DFT results

formula & symmetry & case & theory & remark & surface energy σ [J/m^2] & experiment \\
\hline
trigonal Cd$_2$HgS$_2$Se(11$\bar{2}$0) surface & P3m1, No. 156 & slab thickness = 4.3 Å & RPBE & doubtful: it includes the strain energy of another functional's geometry & 0.20 & - \\
bcc Fe & Im-3m & (111) surface, 11.3 Å film & DFT-PBE & doubtful: it includes the strain energy of another functional's geometry & 2.81 & Fe (bcc, Im-3m): mean surface energy 2.1 J/m² \\
wurtzite BeSe(11$\bar{2}$0) surface & P6$_3$mc, No. 186 & slab thickness = 3.7 Å & DFT (LDA) & doubtful: it includes the strain energy of another functional's geometry & 0.54 & - \\
tetragonal InGa$_2$PAs$_2$(100) surface & I$\bar{4}$m2, No. 119 & slab thickness = 8.1 Å & DFT-PBE & doubtful: it includes the strain energy of another functional's geometry & 0.53 & - \\